Calculated properties

CsRb3Au4 [R-3m] by r2SCAN with spin–orbit coupling => spin splitting of the valence band 0.00 meV, valence-band linear Rashba/Dresselhaus spin-splitting coefficient 0.00 eV Å, magnitude of the conduction-band spin splitting 0.00 meV, spin-splitting coefficient αCB 0.00 eV Å
CdHClF2 [P21/m] by r2SCAN with spin–orbit coupling => spin splitting of the valence band 0.00 meV, valence-band linear Rashba/Dresselhaus spin-splitting coefficient 0.00 eV Å, magnitude of the conduction-band spin splitting 0.00 meV, spin-splitting coefficient αCB 0.00 eV Å
KNaO2H2 [I4/mcm] by r2SCAN with spin–orbit coupling => spin splitting of the valence band 0.00 meV, valence-band linear Rashba/Dresselhaus spin-splitting coefficient 0.00 eV Å, magnitude of the conduction-band spin splitting 0.00 meV, spin-splitting coefficient αCB 0.00 eV Å
InKP2S7 [C2] by r2SCAN with spin–orbit coupling => spin splitting of the valence band 0.00 meV, magnitude of the conduction-band spin splitting 0.00 meV
GePO5H [P21/c] by r2SCAN with spin–orbit coupling => spin splitting of the valence band 0.00 meV, valence-band linear Rashba/Dresselhaus spin-splitting coefficient 0.00 eV Å, magnitude of the conduction-band spin splitting 0.00 meV, spin-splitting coefficient αCB 0.00 eV Å
magnesium tetraphosphide [P21/c] by r2SCAN with spin–orbit coupling => spin splitting of the valence band 0.00 meV, valence-band linear Rashba/Dresselhaus spin-splitting coefficient 0.00 eV Å, magnitude of the conduction-band spin splitting 0.00 meV, spin-splitting coefficient αCB 0.00 eV Å
Pb3Li14K2O14 [Immm] by r2SCAN with spin–orbit coupling => spin splitting of the valence band 0.00 meV, valence-band linear Rashba/Dresselhaus spin-splitting coefficient 0.00 eV Å, magnitude of the conduction-band spin splitting 0.00 meV, spin-splitting coefficient αCB 0.00 eV Å
CuLiO [I4/mmm] by r2SCAN with spin–orbit coupling => spin splitting of the valence band 0.00 meV, valence-band linear Rashba/Dresselhaus spin-splitting coefficient 0.00 eV Å, magnitude of the conduction-band spin splitting 0.00 meV, spin-splitting coefficient αCB 0.00 eV Å
RbI2 [I4/mmm] by r2SCAN with spin–orbit coupling => spin splitting of the valence band 0.00 meV, valence-band linear Rashba/Dresselhaus spin-splitting coefficient 0.00 eV Å, magnitude of the conduction-band spin splitting 0.00 meV, spin-splitting coefficient αCB 0.00 eV Å
tricalcium tungstate [R-3] by r2SCAN with spin–orbit coupling => spin splitting of the valence band 0.00 meV, valence-band linear Rashba/Dresselhaus spin-splitting coefficient 0.00 eV Å, magnitude of the conduction-band spin splitting 0.00 meV, spin-splitting coefficient αCB 0.00 eV Å
AuAsF6 [Ia-3] by r2SCAN with spin–orbit coupling => spin splitting of the valence band 0.00 meV, valence-band linear Rashba/Dresselhaus spin-splitting coefficient 0.00 eV Å, magnitude of the conduction-band spin splitting 0.00 meV, spin-splitting coefficient αCB 0.00 eV Å
C4H7N3O3 [P21/c] by r2SCAN with spin–orbit coupling => spin splitting of the valence band 0.00 meV, valence-band linear Rashba/Dresselhaus spin-splitting coefficient 0.00 eV Å, magnitude of the conduction-band spin splitting 0.00 meV, spin-splitting coefficient αCB 0.00 eV Å
rubidium hexafluoroarsenate [R-3m] by r2SCAN with spin–orbit coupling => spin splitting of the valence band 0.00 meV, valence-band linear Rashba/Dresselhaus spin-splitting coefficient 0.00 eV Å, magnitude of the conduction-band spin splitting 0.00 meV, spin-splitting coefficient αCB 0.00 eV Å
C12H12N2S2 [P21/c] by r2SCAN with spin–orbit coupling => spin splitting of the valence band 0.00 meV, valence-band linear Rashba/Dresselhaus spin-splitting coefficient 0.00 eV Å, magnitude of the conduction-band spin splitting 0.00 meV, spin-splitting coefficient αCB 0.00 eV Å
Bi25VO40 [C2] by r2SCAN with spin–orbit coupling => spin splitting of the valence band 6 meV, magnitude of the conduction-band spin splitting 150 meV, spin-splitting coefficient αCB 0.60 eV Å
ThLi5P3 [Cmcm] by r2SCAN with spin–orbit coupling => spin splitting of the valence band 0.00 meV, valence-band linear Rashba/Dresselhaus spin-splitting coefficient 0.00 eV Å, magnitude of the conduction-band spin splitting 0.00 meV, spin-splitting coefficient αCB 0.00 eV Å
ScKRb2Br6 [P21/c] by r2SCAN with spin–orbit coupling => spin splitting of the valence band 0.00 meV, valence-band linear Rashba/Dresselhaus spin-splitting coefficient 0.00 eV Å, magnitude of the conduction-band spin splitting 0.00 meV, spin-splitting coefficient αCB 0.00 eV Å
wadeite-type SnRb2Si3O9 by r2SCAN with spin–orbit coupling => spin splitting of the valence band 0.00 meV, valence-band linear Rashba/Dresselhaus spin-splitting coefficient 0.00 eV Å, magnitude of the conduction-band spin splitting 0.00 meV, spin-splitting coefficient αCB 0.00 eV Å
Cu2CeBa2S5 [C2/m] by r2SCAN with spin–orbit coupling => spin splitting of the valence band 0.00 meV, valence-band linear Rashba/Dresselhaus spin-splitting coefficient 0.00 eV Å, magnitude of the conduction-band spin splitting 0.00 meV, spin-splitting coefficient αCB 0.00 eV Å
CdPtP2O8 [C2/m] by r2SCAN with spin–orbit coupling => spin splitting of the valence band 0.00 meV, valence-band linear Rashba/Dresselhaus spin-splitting coefficient 0.00 eV Å, magnitude of the conduction-band spin splitting 0.00 meV, spin-splitting coefficient αCB 0.00 eV Å
La5TlS8 [I-4] by r2SCAN with spin–orbit coupling => spin splitting of the valence band 0.00 meV, valence-band linear Rashba/Dresselhaus spin-splitting coefficient 0.08 eV Å, magnitude of the conduction-band spin splitting 0.00 meV
C3H4BrCdN3S [P21/c] by r2SCAN with spin–orbit coupling => spin splitting of the valence band 0.00 meV, valence-band linear Rashba/Dresselhaus spin-splitting coefficient 0.00 eV Å, magnitude of the conduction-band spin splitting 0.00 meV, spin-splitting coefficient αCB 0.00 eV Å
C14H18N2O [P-1] by r2SCAN with spin–orbit coupling => spin splitting of the valence band 0.00 meV, valence-band linear Rashba/Dresselhaus spin-splitting coefficient 0.00 eV Å, magnitude of the conduction-band spin splitting 0.00 meV, spin-splitting coefficient αCB 0.00 eV Å
C13H15ClN2O6 [P21] by r2SCAN with spin–orbit coupling => spin splitting of the valence band 0.00 meV, magnitude of the conduction-band spin splitting 0.00 meV